DFT results

3C-SiC (F-43m) with Mg on 1.56% of the C sites (7.6×10²⁰ cm⁻³), periodic array of neutral dopants, at the undoped r2SCAN lattice, site symmetry 3m, no spin-orbit coupling by HSE06 on r²SCAN geometries (remark: not checked against measurements; another form is close in energy, and other methods may prefer it) -> calculated mean energy of the lowest impurity band in the gap above the valence band edge 1.34 eV, calculated bottom of the lowest-lying impurity band within the bandgap, relative to the VBM 1.22 eV, calculated upper edge of the lowest impurity band in the forbidden gap relative to the valence-band top 1.69 eV, filling fraction of the lowest-lying in-gap impurity band 100 %, share on Mg of the lowest impurity band in the gap 4 %, percentage of the lowest in-gap impurity band on the neighbors of Mg 42 %
4H-SiC:Te (P63mc, 0.781% of C sites, [Te] = 3.8×10²⁰ cm⁻³), periodic array of neutral dopants, site beside 4 Si (hexagonal), at the undoped r2SCAN lattice, site symmetry m, no spin-orbit coupling by r2SCAN (remark: not checked against measurements; another form is close in energy, and other methods may prefer it) -> calculated mean energy of the lowest impurity band in the gap above the valence band edge 0.05 eV, calculated bottom of the lowest-lying impurity band within the bandgap, relative to the VBM -0.09 eV, calculated upper edge of the lowest impurity band in the forbidden gap relative to the valence-band top 0.23 eV, filling fraction of the lowest-lying in-gap impurity band 100 %, share on Te of the lowest impurity band in the gap 18 %, percentage of the lowest in-gap impurity band on the neighbors of Te 4 %